First-principles data

low-density a-SiO2, reaction Si-O + H2O → Si-OH + H-O of one molecule with one Si-O bond, for one 1.63 Å Si–O bond chosen for its low-energy transition state, attacked Si coordinated by 4 O, leaving O by 2 Si, Si–O–Si angle 125° / PBE0-D3(BJ) on r2SCAN+rVV10 geometries (remark: barely checked against measurements; the glass is a bond-switching model; probably about 0.2 eV too low, to judge by coupled cluster on molecules) / saddle-point energy (isolated molecule + pristine glass taken as zero) 0.49 eV / E_act with respect to the molecule's most favorable state next to the bond 0.96 eV
gaseous carbonyl fluoride (COF2), F atom (bonded to C; one of 2 alike), in the isolated-molecule limit / RPBE ΔSCF on r2SCAN+rVV10 geometries / EB(F 1s) (E_vac = 0, calibrated to one experimental line) 695.32 eV / F 1s BE shift (reference: F attached to H in HF vapor) 1.01 eV